Simulation summary

Crystal	System	Theory	Remark	Result
bare (-111) surface of monoclinic HfO2	ligand transfer O* + NbCl5 → O-NbCl4* + Cl*, which hands Cl to a top Hf atom (originally bonded to 6 O), 1.31 nm² cell	rev-vdW-DF2//r2SCAN+rVV10	not checked against measurements	adsorption energy before reaction (negative if bound) -2.89 eV; energy change from the separated reactants to the product -3.03 eV; reaction energy relative to the separated reactants, at the most favorable site found -3.22 eV
H-covered Si(111) with one adatom bound to each topmost Si	etch step (*Si)GeH2Cl + HF(g) → *SiH + GeH2ClF(g) (HF breaking the last Ge-Si back bond), 1.15 nm² cell	HSE06-D3(BJ)//r2SCAN+rVV10	not checked against measurements	reactant adsorption energy (negative if bound) -0.29 eV; net energy change from isolated reactants to isolated products 0.22 eV; reaction energy before product desorption (relative to isolated reactants) -0.03 eV; desorption energy E_des of the volatile product 0.25 eV
Si0.5Ge0.5(100)(2×1) with one Cl per dimer atom	etch step (*Si)2(*SiCl)GeCl + Cl2(g) → (*Si)2GeCl2 + *SiCl2 (Cl2 breaking the Ge-Si dimer bond), at a site where one Ge atom starts bonded to Cl at 2.16, Si at 2.40, Si at 2.41, Si at 2.46 Å, 1.22 nm² cell	r2SCAN+rVV10	not checked against measurements; one random arrangement of the alloy	adsorption energy before reaction (negative if bound) -0.20 eV; energy change from the separated reactants to the product -1.63 eV; reaction energy relative to the separated reactants, at the most favorable site found -1.70 eV
a-Si2N2O (1.7 NH2 nm⁻², 3.4 OH nm⁻², 3.4 NH nm⁻²)	etch step (*NH)2(*O)Si(OH) + H2O(g) → (*NH)(*O)Si(OH)2 + *NH2 (H2O breaking the Si-N back bond), at the Si that starts bonded to O at 1.62, O at 1.66, N at 1.70 and N at 1.73 Å, whose 1.73 Å bond breaks, 1.18 nm² cell	RPBE//r2SCAN+rVV10	not checked against measurements; one patch of a glass that a learned potential made; one site of one small amorphous model; the surface is metastable, as it has a lower form	reactant adsorption energy (negative if bound) -0.28 eV; reaction energy at the most favourable site found (product relative to separated reactants) -0.27 eV
amorphous form of AlF3	ligand transfer F* + SiCl4 → Cl* + SiFCl3, which hands Cl to a top Al atom (originally bonded to 5 F), 1.39 nm² cell	r2SCAN+rVV10	not checked against measurements; one site of one small amorphous model	adsorption energy before reaction (negative if bound) -0.74 eV; energy of reaction between the separated reactants and the separated products -0.22 eV; ΔE from separated reactants to adsorbed products, prior to desorption -0.66 eV; desorption energy of the volatile product 0.45 eV
alpha-cristobalite SiO2 (101) surface, single silanol coverage 4.9 /nm²	reaction O-H* + BCl3 → O-BCl2* + HCl (first ligand exchange), 1.63 nm² cell	RPBE//r2SCAN+rVV10	not checked against measurements	adsorption energy before reaction (negative if bound) 0.15 eV; reaction energy for the lowest-energy site found, between separated reactants and separated products -0.24 eV
H-covered Ge(110) with one adatom bound to each topmost Ge	etch step (*Ge)(*GeH)2GeH + H2(g) → (*Ge)(*GeH)GeH2 + *GeH2 (H2 breaking the Ge-Ge chain bond), 1.36 nm² cell	r2SCAN+rVV10	not checked against measurements	reactant adsorption energy (negative if bound) -0.03 eV; E_rxn (product minus isolated reactants) 0.94 eV
otherwise H-terminated GaN(0001) with one Si atom substituted at the nearest equivalent top-layer site not bonded to the reaction site	reaction NH3(g) + CH3* → NH2* + CH4(g) (exchange with a surface group; the molecule's H atom bonds to the surface group's C atom, and the rest of the molecule stays on the surface) at a surface Ga atom, H on three top atoms in four, a neighbouring Ga bears H, 1.05 nm² cell	ωB97M-V//r2SCAN+rVV10	not checked against measurements	adsorption energy before reaction (negative if bound) -1.97 eV; E(separated products) − E(separated reactants) -0.61 eV; energy of the adsorbed products relative to the separated reactants, before desorption -0.66 eV; desorption energy of the gas-phase product 0.05 eV